Calculations on InAs (indium monoarsenide) (F-43m) (under a constant hydrostatic tension of 2 GPa, in tension along [100], other stresses relaxed, stress and strain counted from the hydrostatic state) with DFT-r2SCAN yield an In-As bond length (most elongated bond of this type) under a tensile strain of 0% of 2.679 Å, an In-As bond length (most elongated bond of this type) under a tensile strain of 1% of 2.683 Å, an In-As bond length (most elongated bond of this type) under a tensile strain of 2.5% of 2.688 Å, an In-As bond length (most elongated bond of this type) under a tensile strain of 5% of 2.699 Å, an In-As bond length (most elongated bond of this type) under a tensile strain of 7.5% of 2.711 Å and an In-As bond length (most elongated bond of this type) under a tensile strain of 10% of 2.725 Å.
With G0W0@ωB97X-D3(BJ)//ωB97X-D3(BJ), we obtain for gaseous SnH2(OMe) (name: dihydrido(methoxo)tin) (remark: not checked against measurements) a binding energy of the occupied level numbered 7 from the HOMO, degenerate sets counted once of 14.0 eV, a binding energy of the occupied level numbered 8 from the HOMO, degenerate sets counted once of 14.3 eV, a binding energy of the occupied level numbered 9 from the HOMO, degenerate sets counted once of 15.2 eV, a binding energy of the occupied level numbered 10 from the HOMO, degenerate sets counted once of 16.8 eV, a binding energy of the occupied level numbered 11 from the HOMO, degenerate sets counted once of 17.1 eV and a binding energy of the occupied level numbered 12 from the HOMO, degenerate sets counted once of 21.9 eV.